First-principles data

regular Si-Ge bond near the interface of SiO2 on Ge(001), 0.2 Å into the amorphous SiO2 from interface 2, total charge +1, reaction: Si-H-Ge → Si-Ge + H on a nearby anion by r2SCAN (remark: one path at one site in one model; an end point may not be fully relaxed; the path dips below its end; the products have a lower arrangement; not checked against measurements) → ΔE$_{rxn}$ 0.44 eV
Si dangling bond back-bonded to three Si atoms near the HfO$_2$/Si(001) interface, 0.6 Å into the Si from interface 1, the upper (001) face of Si against HfO2, total charge 0, reaction: Si-H + H′2 → Si-H′ + HH′ by r2SCAN (remark: one path at one site in one model; an end point may not be fully relaxed; the same calculation in HSE06 missed its lab check) → ΔE$_{rxn}$ 0.10 eV
N dangling bond (backed by two Al and one Ga) near the interface of SiO$_2$ on the polar faces of Al$_{0.25}$Ga$_{0.75}$N, 0.8 Å into the Al0.25Ga0.75N from interface 2, the N face, (000-1), of Al0.25Ga0.75N against SiO2, total charge 0, reaction: N-H → bare N + H on a nearby anion by RPBE (remark: one path at one site in one model; the end is hardly a minimum; not checked against measurements) → ΔE$_{rxn}$ 1.03 eV
an O vacancy near the interface of amorphous Al2O3 on monolayer MoS2, 6.2 Å into the amorphous Al2O3 from interface 1, total charge 0, reaction: the O vacancy + H2 → 2 H on its cations by HSE06+D3(BJ) (remark: one path at one site in one model; may include a change elsewhere in the stack; not checked against measurements) → ΔE$_{rxn}$ -2.76 eV
V_O near the SiO$_2$/4H-SiC interface, polar (0001) and (000-1) faces, 3.5 Å into the amorphous SiO2 from interface 1, the Si face, (0001), of 4H-SiC against SiO2, total charge 0, reaction: Si-Si + NH3 → Si-NH2 + H-Si by r²SCAN+rVV10 (remark: one path at one site in one model; the bonds that change differ from those named; not checked against measurements) → ΔE$_{rxn}$ -0.40 eV
V_O defect in the interface region of a-HfO$_2$ on a-SiO$_2$, 1.4 Å into the amorphous SiO2 from interface 2, total charge +1, reaction: H in the O vacancy → the vacancy + H on a nearby anion by HISS (remark: one path at one site in one model; an end point may not be fully relaxed; may include a change elsewhere in the stack; the reactants have a lower arrangement; not checked against measurements) → ΔE$_{rxn}$ 1.07 eV
an O vacancy near the interface of HfO2/SiO2 on Si0.75Ge0.25(001) strained to Si, 0.3 Å into the Si0.75Ge0.25 from interface 1, the upper (001) face of Si0.75Ge0.25 against SiO2, total charge 0, reaction: Si-Si + H2S → Si-SH + H-Si by HSE06 (remark: one path at one site in one model; an end point may not be fully relaxed; the path dips below its end; not checked against measurements) → ΔE$_{rxn}$ 1.46 eV
regular Hf-O bond near the interface of an orthorhombic Hf$_{0.5}$Zr$_{0.5}$O$_2$(100) film on amorphous Al$_2$O$_3$, 0.0 Å into the amorphous Al2O3 from interface 1, total charge 0, reaction: among the atoms of Hf-O + H2O, a step that breaks Al-O, Al-O, Al-O and O-H and forms Zr-O, Hf-O, Al-O, Al-O, Al-O and O-H by HISS (remark: one path at one site in one model; not checked against measurements) → ΔE$_{rxn}$ -0.08 eV
a Si dangling bond (backed by two N and one O) near the interface of Si4O5N2 on Si(001), 1.9 Å into the amorphous Si4O5N2 from interface 1, total charge 0, reaction: Si-Cl + H2O → Si-OH + HCl by RPBE (remark: one path at one site in one model; not checked against measurements) → ΔE$_{rxn}$ -0.20 eV